Calculated properties

I-AuBr
functional: r2SCAN shifted to the HSE06 gap+SOC
real part of the refractive index at 589 nm with the electric field perpendicular to c: 2.53
RI at 589 nm (along c): 2.75

Mg4Pt5Sb4 (R3m)
functional: r²SCAN
DOS at EF: 0.37 per eV per atom

Au₄Mg₄Ca₃ (Immm, no. 71)
functional: r²SCAN
imaginary part of the dielectric constant due to interband transitions at 0.5 eV: 101
imaginary part of the dielectric constant due to interband transitions at 0.75 eV: 76
imaginary part of the dielectric constant due to interband transitions at 1 eV: 47
imaginary part of the dielectric constant due to interband transitions at 1.25 eV: 31
imaginary part of the dielectric constant due to interband transitions at 1.5 eV: 22
imaginary part of the dielectric constant due to interband transitions at 2 eV: 9.7

Be₂AcNaH₈ (P3̄, no. 147)
functional: r²SCAN
effective mass of electrons: 2.40 m₀

NpCm₂N₄ (Pbam, no. 55)
functional: r²SCAN
hole effective mass along the b axis: 0.40 m₀
hole effective mass along the a axis: 0.47 m₀
hole effective mass along the c axis: 6.8 m₀

RbC₁₀ (Im3̄, no. 204)
functional: r²SCAN
formation energy from the elements: 0.20 eV per atom

CdSbI (P2₁/m, no. 11)
functional: r2SCAN+rVV10
band-gap shift per unit pressure: 531 meV/GPa
theoretical change in band gap per unit volumetric strain: -5.81 eV
theoretical change in the smallest direct energy gap per unit volumetric strain: -5.81 eV
incompressibility K: 11.0 GPa

Pd3BBi (Pm-3m)
functional: r²SCAN
Pd–B nearest-neighbor distance: 2.15 Å
Pd–Bi nearest-neighbor distance: 3.04 Å